PET-OMAD-S (machine-learned potential) run on Ru₂HfSc in P4/mmm, no. 123 finished: Hill shear modulus = 73.63 GPa, Young's modulus (Voigt–Reuss–Hill average) = 192.1 GPa, elastic stiffness coefficient c11 = 319.9 GPa, elastic stiffness coefficient c12 = 91.65 GPa, elastic stiffness coefficient c13 = 86.40 GPa, elastic stiffness coefficient c33 = 307.5 GPa
MACE-MPA-0+D3(BJ) (machine-learned potential) run on Zr₂TiHfO₈ in C222, no. 21 finished: Hill shear modulus = 39.45 GPa, Young's modulus (Voigt–Reuss–Hill average) = 109.6 GPa, formation energy referenced to the I-4m2 phases of HfZrO₄ and TiZrO₄ = 1.678 meV/atom
SevenNet-0 (machine-learned potential) run on ZnMgGe₂O₆ in Cm, no. 8 finished: Hill shear modulus = 55.71 GPa, Young's modulus (Voigt–Reuss–Hill average) = 143.2 GPa, maximum zone-centre vibrational frequency of the computational cell = 805.9 cm-1, formation energy referenced to the C2/m phases of MgGeO₃ and ZnGeO₃ = 0.139 meV/atom
SevenNet-0 (machine-learned potential) run on SnSiGeC3 in Cm finished: Hill shear modulus = 89.55 GPa, Young's modulus (Voigt–Reuss–Hill average) = 228.6 GPa, maximum zone-centre vibrational frequency of the computational cell = 785.8 cm-1, formation energy referenced to the P3m1 phases of SnSi₂C₃ and SnGe₂C₃ = -5.127 meV/atom